DFT results

According to r2SCAN, orthorhombic SnPd has a square root of the per-axis mean-square displacement (MSD) of Pd at 298 K of 0.089 angstrom and a square root of the per-axis mean-square displacement (MSD) of Sn at 298 K of 0.085 angstrom.
According to HSE06 with spin–orbit coupling, free carriers (electrons) in monoclinic Cu(C₄H₄N₂)(SCN) (P2₁, No. 4) (remark: The electrons are so heavy that they may hop rather than move in bands, which the calculation assumes) has a thermopower at 300 K for a doping level of 1e+18 cm⁻³ of -740 μV/K, a thermopower at 300 K for a doping level of 1e+19 cm⁻³ of -542 μV/K, a thermopower at 300 K for a doping level of 1e+20 cm⁻³ of -344 μV/K and a thermopower at 300 K for a doping level of 1e+21 cm⁻³ of -158 μV/K.
At the r2SCAN level, rhombohedral AlCuF₆ (R3̄, No. 148) (evaluated at temperature T = 600 K) shows a frequency at which the normalised accumulated lattice thermal conductivity for 100 nm crystallites reaches 50% of 111 cm^-1 and a frequency at which the normalised accumulated lattice thermal conductivity for 100 nm crystallites reaches 90% of 321 cm^-1.
According to r2SCAN, tetragonal AgPd₅P (P4/mmm, No. 123) has a total e–ph coupling constant of 0.21, a proportion of the total e-ph coupling strength λ carried by the three lowest-lying branches of 29 %, a superconducting transition temperature of 0.00 K, a superconducting critical temperature T_c (anisotropic calculation) of 0.00 K, a phonon-enhanced Sommerfeld coefficient of 7.5 mJ/(K² mol of formula units) and a total density of states at E_F (spin up + spin down) of 0.38 per eV per atom.
According to r2SCAN, orthorhombic In₂NiY (Cmcm, No. 63) has a percentage change in lattice constant a for a volume change of 1% of 0.26, a percent change in lattice parameter b per 1% change in volume of 0.41 and a percent c-axis strain at 1% volumetric strain of 0.33.
At the HSE06 level, free carriers (electrons) in rhombohedral TbNaS₂ (R3̄m, No. 166) shows a thermopower at 600 K for a doping level of 1e+18 cm⁻³ of -619 μV/K, a thermopower at 600 K for a doping level of 1e+19 cm⁻³ of -421 μV/K, a thermopower at 600 K for a doping level of 1e+20 cm⁻³ of -229 μV/K and a thermopower at 600 K for a doping level of 1e+21 cm⁻³ of -80 μV/K.
According to r2SCAN, type-I clathrate Si (Pm-3n) (at 600 K) has a frequency at which the normalised accumulated lattice thermal conductivity for 100 nm crystallites reaches 50% of 95 cm^-1 and a frequency at which the normalised accumulated lattice thermal conductivity for 100 nm crystallites reaches 90% of 238 cm^-1.
At the r2SCAN+U level, monoclinic BaMn₂O₉P₂ (C2, No. 5) shows a phonon free energy at 50 K of 84 meV per atom, a phonon free energy at 100 K of 82 meV per atom, a phonon free energy at 200 K of 73 meV per atom, a phonon free energy at 298 K of 58 meV per atom, a phonon free energy at 600 K of -22 meV per atom and a phonon free energy at 1000 K of -181 meV per atom.
According to r2SCAN, CuInAl4Se8 (C2) has a wavenumber of the highest-lying longitudinal polar phonon of 417 cm^-1.
At the r2SCAN with spin–orbit coupling level, free carriers (electrons) in orthorhombic Nb₂TiUO₁₀ (Fddd, No. 70) (remark: The electrons are so heavy that they may hop rather than move in bands, which the calculation assumes) shows a thermopower at 600 K for a doping level of 1e+18 cm⁻³ of -833 μV/K, a thermopower at 600 K for a doping level of 1e+19 cm⁻³ of -634 μV/K, a thermopower at 600 K for a doping level of 1e+20 cm⁻³ of -436 μV/K and a thermopower at 600 K for a doping level of 1e+21 cm⁻³ of -234 μV/K.
According to r2SCAN, monoclinic Cu₂SiSe₃ (Cc, No. 9) has a minimum Si–Se interatomic distance of 2.26 angstrom and a minimum Cu–Se interatomic distance of 2.38 angstrom.
At the r2SCAN+U level, KMn(CO3)F (P-6c2) shows a minimum C–O interatomic distance of 1.29 angstrom, a minimum Mn–F interatomic distance of 2.11 angstrom and a minimum K–O interatomic distance of 2.78 angstrom.